First-principles data

| Compound | System | Functional | Remark | Relative energy (polar Pca2_1 phase = 0) [meV per formula unit] |
|---|---|---|---|---|
| antipolar orthorhombic ZrO2 (Pbca) with 12.5 cat.% Y, 6.25 cat.% Si and charge-compensating oxygen vacancies (3.12% of O sites) | 0 GPa, Zr26Y4Si2O62 quasirandom supercell, single configuration | LDA | not checked against measurements | 9.8 |
| non-polar orthorhombic HfO2 (space group Pbcn) doped with 6.25 cat.% Ce | 0 GPa, Hf30Ce2O64 quasirandom supercell, single configuration | HSE06 on r2SCAN+rVV10 geometries | not checked against measurements | -0.7 |
| antipolar Pbca Hf0.5Zr0.5O2 co-doped with 6.25% Ga on the cation sublattice and 3.12% F on the anion sublattice | 0 GPa, Hf15Zr15Ga2O62F2 quasirandom supercell, single configuration | r2SCAN+rVV10 | not checked against measurements | -3.0 |
| tetragonal (P42/nmc) ZrO2 co-doped with 12.5 at.% Ga and 12.5 at.% Ta (cation basis) | 0 GPa, Zr24Ga4Ta4O64 quasirandom supercell, single configuration | HSE06 on r2SCAN+rVV10 geometries | the same calculation in r2SCAN+rVV10 missed its lab check | -15.5 |
| (Al,Si):Hf0.5Zr0.5O2, tetragonal P42/nmc, 12.5% Al plus 6.25% Si cation-site substitution with compensating vacancies on 3.12% of O sites | 0 GPa, Hf13Zr13Al4Si2O62 quasirandom supercell, single configuration | HSE06 on r2SCAN+rVV10 geometries | the same calculation in r2SCAN+rVV10 missed its lab check; the polar phase is strongly distorted; the tetragonal cell is distorted, and is tetragonal only on average | -112.3 |
| tetragonal (P42/nmc) Hf0.25Zr0.75O2 doped with 6.25 at.% Ge (cation basis) | 0 GPa, Zr23Hf7Ge2O64 quasirandom supercell, single configuration | GGA-PBEsol | the same calculation in r2SCAN+rVV10 missed its lab check | -5.2 |
| magnesium-doped tetragonal HfO2 (space group P42/nmc) with Mg on 3.12% of its cation sites and compensating vacancies on 1.56% of its O sites | 0 GPa, Hf31MgO63 quasirandom supercell, single configuration | GGA-PBEsol | the same calculation in r2SCAN+rVV10 missed its lab check | 56.1 |
| tetragonal (P42/nmc) Hf0.5Zr0.5O2 co-doped with 12.5 at.% In and 12.5 at.% Nb (cation basis) | 0 GPa, Hf12Zr12In4Nb4O64 quasirandom supercell, single configuration | GGA-PBEsol | the same calculation in r2SCAN+rVV10 missed its lab check | 33.9 |
| tetragonal (P42/nmc) Hf0.5Zr0.5O2 with Lu on 12.5% of the cation sites and Nb on 12.5% of the cation sites | stress-free, one quasi-random Hf12Zr12Lu4Nb4O64 cell | LDA | the same calculation in r2SCAN+rVV10 missed its lab check | 6.3 |
| P21/c HfO2 with N substituting on 9.38% of anion sites, charge-balanced by O vacancies at 4.69% site concentration | relaxed lattice, Hf32O55N6 simulation cell | r2SCAN+rVV10 | not checked against measurements | -40.6 |
| non-polar orthorhombic Hf0.5Zr0.5O2 (space group Pbcn) co-doped with 3.12 cat.% La and 3.12 cat.% Ta | 0 GPa, Hf15Zr15LaTaO64 quasirandom supercell, single configuration | r2SCAN+rVV10 | not checked against measurements | 72.4 |
| Sb-substituted Pbca Hf0.5Zr0.5O2 (antipolar orthorhombic), Sb/(all cations) = 6.25%, compensating O vacancy site fraction = 1.56% | 0 GPa, Hf15Zr15Sb2O63 quasirandom supercell, single configuration | HSE06 on r2SCAN+rVV10 geometries | not checked against measurements | 0.3 |
| m-phase Hf0.5Zr0.5O2 (P21/c) containing gallium at 3.12% and tantalum at 3.12% of all cations | 0 GPa, Hf15Zr15GaTaO64 quasirandom supercell, single configuration | GGA-PBEsol | not checked against measurements | -55.7 |
| beryllium-doped tetragonal HfO2 (space group P42/nmc) with Be on 3.12% of its cation sites and compensating vacancies on 1.56% of its O sites | 0 GPa, Hf31BeO63 quasirandom supercell, single configuration | r2SCAN+rVV10 | this method missed its lab check; the tetragonal cell is distorted, and is tetragonal only on average | 33.9 |
| non-polar orthorhombic (Pbcn) HfO2 with uncompensated vacancies on 3.12% of the O sites | relaxed lattice, Hf32O62 simulation cell | r2SCAN+rVV10 | not checked against measurements | 93.5 |
| Ca-substituted Pbca HfO2 (antipolar orthorhombic), Ca/(all cations) = 3.12%, compensating O vacancy site fraction = 1.56% | 0 GPa, Hf31CaO63 quasirandom supercell, single configuration | r2SCAN+rVV10 | not checked against measurements | -17.7 |
| tetragonal (P42/nmc) HfO2 co-doped with 12.5 at.% Lu and 12.5 at.% Ta (cation basis) | 0 GPa, Hf24Lu4Ta4O64 quasirandom supercell, single configuration | r²SCAN | the same calculation in r2SCAN+rVV10 missed its lab check | 38.1 |
| monoclinic HfO2, space group P21/c, doped with lead (9.38% of cation sites) and containing 4.69% compensating oxygen vacancies | 0 GPa, Hf29Pb3O61 quasirandom supercell, single configuration | LDA | not checked against measurements | -11.7 |
| ZrO2 + 6.25 at.% La + 6.25 at.% Nb (cation basis), orthorhombic Pbca, antipolar | 0 GPa, Zr28La2Nb2O64 quasirandom supercell, single configuration | HSE06 on r2SCAN+rVV10 geometries | not checked against measurements | -4.8 |
| Hf0.5Zr0.5O2 + 12.5 at.% La + 12.5 at.% Nb (cation basis), orthorhombic Pbca, antipolar | 0 GPa, Hf12Zr12La4Nb4O64 quasirandom supercell, single configuration | r2SCAN+rVV10 | not checked against measurements | -4.5 |
| vanadium-doped monoclinic HfO2, S.G. P21/c, cation-site fractions 12.5% V and 3.12% compensating vacancies | 0 GPa, Hf27V4O64 quasirandom supercell, single configuration | r2SCAN+rVV10 | not checked against measurements | -51.0 |
| tetragonal (P42/nmc) ZrO2 with Zn on 3.12% of the cation sites and compensating vacancies on 1.56% of the O sites | stress-free, one quasi-random Zr31ZnO63 cell | GGA-PBEsol | the same calculation in r2SCAN+rVV10 missed its lab check | 12.0 |
| antipolar orthorhombic HfO2 (Pbca) with 6.25 cat.% Al, 3.12 cat.% Ce and charge-compensating oxygen vacancies (1.56% of O sites) | 0 GPa, Hf29Al2CeO63 quasirandom supercell, single configuration | r2SCAN+rVV10 | not checked against measurements | -10.4 |
| non-polar orthorhombic (Pbcn) HfO2 with Te on 12.5% of the cation sites | stress-free, one quasi-random Hf28Te4O64 cell | HSE06 on r2SCAN+rVV10 geometries | not checked against measurements | 13.9 |